TaNb2P3 in #187 by DFT (PBE) (remark: doubtful) → density of states within about 0.2 eV of the Fermi energy 0.209 states/eV per atom